{"compound": "free-standing β-Ga2O3 (-201) slab (C2/m phase) with 10 cation layers", "system": "indexed on a 12.2 × 3.0 × 5.8 Å cell, bare", "method": "r2SCAN+rVV10", "remark": "not checked against measurements; the k-mesh can miss a band edge", "energy from the valence band maximum to the vacuum level (average of both surfaces) [eV]": 8.02, "electron affinity referenced to the mean vacuum level of the two surfaces [eV]": 5.26, "calculated E_gap (counting any surface states) [eV]": 2.76}
{"compound": "Heusler SnPt2Sc", "system": "r2SCAN structure", "method": "r²SCAN", "remark": "the lattice has imaginary phonons at 295 K in one or more functionals", "product of bulk resistivity and electron mean free path, ρ₀λ, for constant mean free path [×10⁻¹⁶ Ω m²]": 10.2}
{"compound": "the reaction CN* → C* + N* on Ru(10-15)", "method": "rev-vdW-DF2", "remark": "this method missed its lab check", "reaction barrier measured from the adsorbed reactant [eV]": 1.41}
{"compound": "polar orthorhombic (Pca21) ZrO2 with Mg on 3.12% of the cation sites and compensating vacancies on 1.56% of the O sites", "system": "clamped to the polar phase's (111) plane at -1% biaxial strain, in its own lowest orientation, one quasi-random Zr31MgO63 cell", "method": "LDA", "remark": "not checked against measurements", "smallest pseudocubic lattice constant [Å]": 5.004, "second-longest pseudocubic lattice parameter [Å]": 5.024, "longest pseudocubic lattice parameter [Å]": 5.183}